DFT results

At the DFT (r2SCAN) level, KNiPuS3 (Cmcm, no. 63) shows a mean atomic volume of 24 Å³/atom.
According to DFT (r2SCAN), Sc2CoNi (P4/mmm) has a magnetic moment of 0.2 μB/atom.
At the DFT (r2SCAN) level, SmHP4O12 (P-1, no. 2) shows an electric field gradient V_zz at H of 2.95 ×10²¹ V/m², an electric field gradient asymmetry η at the hydrogen nucleus of 0.12, a modulus of the hydrogen nuclear quadrupole coupling e²Qq/h of 0.204 MHz and a highest H NQR frequency of 0.159 MHz.
According to r2SCAN+rVV10 shifted to the HSE06 gap, Cs2SeS2 (Cmc21, no. 36) has a refractive index along the a axis at 589 nm of 2.44, a n (E ∥ b, λ = 589 nm) of 1.99 and an index of refraction for c-polarized light (589 nm) of 2.27.
According to r2SCAN+U, Rb3ZnMn2F9 (P-3m1, no. 164) has a ΔE_hull of 0.0 meV atom⁻¹ and a mass per unit volume of 4.52 g/cm3.
According to r2SCAN+rVV10, Li2PuCl8 (C2/m) has a Pu-site μ_spin magnitude (incl. SOC) of 3.66 μ_B and a total spin magnetization with SOC of 3.84 μB per formula unit.
At the DFT (r2SCAN) level, Rh5IrZn4 (P4/mmm, no. 123) shows a density of states at the Fermi energy including spin-orbit interaction of 0.58 per eV per atom and an E_coh with spin-orbit coupling of 4.16 eV atom⁻¹.
According to r2SCAN+SOC, RbNaThCl6 (P-31c) has a r2SCAN band gap with spin-orbit coupling of 5.28 eV.
According to DFT (r2SCAN), Ba4Sr3Ca4 (C2/m, no. 12) has a d ln μ/d ln V of the magnetic moment μ of 0.33 and a modulus of hydrostatic compression of 11.3 GPa.
According to r2SCAN+SOC, Fe7Ni5 (Cmmm) has a magnetization due to electron spin of 2.03 T.
According to DFT (r2SCAN), MnIrZn2 (Fm-3m, no. 225) has an ε″ (interband, 0.5 eV) of 36, an ε″ (interband, 0.75 eV) of 25, an ε″ (interband, 1 eV) of 28, an ε″ (interband, 1.25 eV) of 31, an ε″ (interband, 1.5 eV) of 28 and an ε″ (interband, 2 eV) of 21.
At the DFT (r2SCAN) level, K2Pd(NO3)4 (P21/c, no. 14) shows a ΔH_f of -0.7 eV atom⁻¹.